First-principles data

When the reaction HfCp(NMe2)3 → C11H22HfN3* + H* (by C-H scission; HfCp(NMe2)3 = (cyclopentadienyl)tris(dimethylamido)hafnium) at a full inhibitor layer of acetic acid (bound by AcOH → C2H3O2* + ½ H2; 6.7 per nm²) on bare Cu(111) slab (1.48 nm² periodic slab model) is calculated with r²SCAN+rVV10 (remark: not checked against measurements; the inhibitors move aside, over an unknown barrier), the ETS relative to the separated reactants is 1.72 eV, the ΔE‡ (from the adsorbed state) is 2.28 eV and the ΔETS, inhibited minus uninhibited surface, each at its best site is 2.36 eV.
We ran PW6B95-D3(BJ)//ωB97X-D3(BJ) on the homogeneous gas reaction in which RhCl(CO) oxidatively adds H2O to afford RhH(OH)Cl(CO) (remark: the same calculation in ωB97M-V missed its lab check on transition metals' reaction enthalpies) and found that its enthalpy of reaction at 298 K is 2.9 kJ mol⁻¹.
When the etch step (*O)2SiF2 + HF(g) + HF(g) → (*O)SiF3 + *OH + HF(g) (HF breaking the Si-O back bond, with a second HF as the proton's relay) on a-SiO2 surface at a coverage of 4.1 F nm⁻² (Si site with initial bond lengths Si-F 1.56, 1.58 Å and Si-O 1.60, 1.61 Å, breaking the 1.61 Å bond, 1.45 nm² cell) is calculated with r²SCAN+rVV10 (remark: a lower adsorbed state, with the proton already passed, may exist; one patch of a glass that a learned potential made; one site of one small amorphous model; the surface is metastable, as it has a lower form), the change in zero-point energy from the adsorbed reactant to the transition state is -0.10 eV and the change in zero-point energy on co-adsorption of the two molecules before they react is 0.17 eV.
When the reaction MoO2(acac)2 → MoO(acac)2* + O* (MoO2(acac)2 = bis(acetylacetonato)dioxomolybdenum) at a full inhibitor layer of bis(dimethylamino)dimethylsilane (bound by SiMe2(NMe2)2 → SiC6H17N2* + ½ H2; 2.0 per nm²) on bare Mo(110) slab (1.54 nm² periodic slab model) is calculated with optB88-vdW//r²SCAN+rVV10 (remark: not checked against measurements; the inhibitors move aside, over an unknown barrier), the reaction energy from the separated reactants to the adsorbed products is -1.12 eV.
When an O atom (neighbours Ga at 1.86 Å (which has 4 O), Ga at 1.89 Å (4 O), Ga at 1.93 Å (4 O); 1.45 Å from the defect) at an O vacancy (charge +1; the missing O was bonded to 3 Ga; nearest metals Ga at 1.7 Å, Ga at 1.8 Å, Ga at 2.1 Å, Ga at 3.1 Å and Ga at 3.1 Å) in glassy Ga2O3 is calculated with DFT (r2SCAN) (remark: not checked against measurements; a learned potential made the glass; this form is never the stable one in HSE06), the ¹⁷O isotropic hfcc is -152 MHz, the smallest-magnitude principal value of the ¹⁷O hyperfine tensor is -138 MHz, the ¹⁷O hyperfine principal value (intermediate in magnitude) is -139 MHz and the oxygen-17 principal hyperfine parameter A of largest magnitude is -178 MHz.
We ran transition-state theory on rev-vdW-DF2//r²SCAN+rVV10 on the reaction O-[C4H12NSi]* + HfI4 → O-HfI3* + [C4H12NSi]I at a full inhibitor layer of bis(dimethylamino)dimethylsilane (bound by SiMe2(NMe2)2 + H* → SiC4H12N* + C2H7N; 1.7 per nm²) on amorphous HfO2 with 6.7 OH per 100 Å² of surface (supercell area 1.19 nm², p_gas = 10 Pa) (remark: not checked against measurements; an unconfirmed saddle; one patch of a glass that a learned potential made; with estimated vibrations) and found that its log10(k/s⁻¹) from the adsorbed state at 250 °C is -6.2.
We ran RPBE//rev-vdW-DF2 on the reaction Ir(hfac)* + O* → Ir(CF3C(O)CC(CF3)O)* + OH* on Ir(211) (hfac: hexafluoroacetylacetonate) and found that its ETS − EIS, with the reactants adsorbed separately as the initial state is 1.36 eV.
When amorphous indium gallium oxide (In:Ga = 2:1 in atomic ratio) with interstitial oxygen (peroxide site, bond lengths at q = 0: O(1)–Ga 1.88 Å, O(1)–In 2.39 Å, O(2)–Ga 1.90 Å, O(2)–In 2.23 Å) is calculated with hybrid DFT (HSE06) (remark: a learned potential made the glass; not checked against measurements, and a related check on crystals missed; a single hole may be bound too weakly; one site in one model; a lower form of another sort isn't counted), the effective correlation energy U_eff is -1.21 eV.
When gaseous Cr(CO)3 is calculated with PBE0-D3(BJ) (remark: a ground state's spin is unsure), the energy of the singlet relative to the quintet is 16.7 kJ/mol and the E(S=1) − E(S=2) is 34.9 kJ mol⁻¹.
We ran ωB97M-V//ωB97X-D3(BJ) on gaseous CuCl2 (name: copper dichloride) and found that its vertical ionization energy is 11.14 eV.
We ran LAK on r²SCAN geometries on an In atom (neighbours O at 2.09, 2.11, 2.12 and 2.22 Å; nearest metal Ga at 3.08 Å; 1.76 Å from the defect) at an O vacancy (charge +1; the missing O was bonded to 1 In and 2 Ga; nearest metals In at 1.8 Å, Ga at 1.8 Å, Ga at 2.8 Å, Ga at 3.2 Å and Zn at 3.6 Å) in a-InGaZnO4 at a low density of 4.75 g/cm³ (remark: not checked against measurements; a learned potential made the glass; the isotropic part lacks core polarization; this form is never the stable one in HSE06) and found that its isotropic ¹¹⁵In HFCC is 1259 MHz, its smallest-magnitude eigenvalue of the In-115 hyperfine matrix is 1206 MHz, its principal value of A(¹¹⁵In) with the second-largest magnitude is 1212 MHz and its A_max(¹¹⁵In) (hyperfine principal value of largest magnitude) is 1359 MHz.
We ran r²SCAN-D4//ωB97X-D3(BJ) on the gas-phase dissociative electron attachment e⁻ + InMe2(SiCl3) → InMe(SiCl3)⁻ + CH3 (remark: not checked against measurements) and found that its thermodynamic threshold energy at 0 K is 0.04 eV.